Computed values

Calculations on a single W adatom at a close-packed step on the Al(100) surface with r2SCAN+rVV10 (remark: this method missed its lab check on barriers; the adatom is metastable, as it's lower once it enters or rearranges the surface; it may sink or react before it hops) yield a migration barrier along the step bottom, by hopping of 0.470 eV, a descent saddle-point energy for the hop mechanism, relative to the upper-edge adsorption site of 2.121 eV and a step-descent barrier by exchange, from the upper step edge of 0.013 eV. With RPBE, we obtain for an isolated Bi atom adsorbed at the B-type ledge of Pt(111) (triangular microfacet geometry) (remark: the same calculation in r2SCAN+rVV10 missed its lab check on barriers; the program warned about an electronic state) a migration barrier along the step bottom, by hopping of 0.493 eV, a descent saddle-point energy for the hop mechanism, relative to the upper-edge adsorption site of 0.527 eV, a ΔE_ES for the hopping mechanism, E_TS(descent) − E_TS(terrace) of 0.348 eV, a step-descent barrier by exchange, from the upper step edge of 0.669 eV and an ES barrier for descent by exchange, E_saddle(step) − E_saddle(terrace) of 0.490 eV. Calculations on an isolated W adatom at the A-type step (square microfacet) of Zn(0001) with r2SCAN+rVV10 (remark: this method missed its lab check on barriers; the adatom is metastable, as it's lower once it enters or rearranges the surface; the adatom is partly embedded, or the surface buckles under it; probably depends on the cell's size) yield a migration barrier along the step bottom, by hopping of 1.105 eV.